Computed values

NbRb2Br4I2 [I4/mmm, no. 139] by r2SCAN -> density of states within about 0.2 eV of the Fermi level 1.048 states/eV per atom
Zr2S3Se [Cm] by rVV10 -> density of states within about 0.2 eV of the Fermi level 0.467 states/eV per atom
Ru4Cu [Immm], +2.4% biaxial strain in the (001) plane by PBEsol -> density of states within about 0.2 eV of the Fermi level 1.112 states/eV per atom, energy relative to the unstrained cell 26.29 meV/atom, mean in-plane stress, positive in tension 12.70 GPa
molybdenum(IV) selenide (MoSe2) [C2/m, no. 12], with the lattice vectors of MoTe2 by optB88-vdW -> density of states within about 0.2 eV of the Fermi level 0.455 states/eV per atom
Al6Cu3Co [P3m1, no. 156], uniaxial strain ε = -1.5% along [1-100] by r2SCAN -> density of states within about 0.2 eV of the Fermi level 0.174 states/eV per atom, energy relative to the unstrained cell 2.185 meV/atom, uniaxial stress, positive in tension -3.292 GPa
La4TaAs2Te [P2/m] by r2SCAN -> density of states within about 0.2 eV of the Fermi level 0.900 states/eV per atom, shear modulus (Hill average) 27.16 GPa, Young's modulus (Hill average) 70.74 GPa, Poisson's ratio (Hill average) 0.302, longitudinal speed of sound in a polycrystal 3.744 km/s, transverse speed of sound in a polycrystal 1.993 km/s
InIr2Y [P63/mmc, no. 194], uniaxial strain ε = +4.5% along [1-100] by r2SCAN (remark: doubtful: the average over energy may be far from the value at the Fermi level itself, and can even change the other way) -> density of states within about 0.2 eV of the Fermi level 1.000 states/eV per atom
RuAg4Cu5 [P3m1] by r2SCAN -> density of states within about 0.2 eV of the Fermi level 0.389 states/eV per atom, spin polarisation near the Fermi level -8.72 %, largest spin moment on one atom 1.074 μB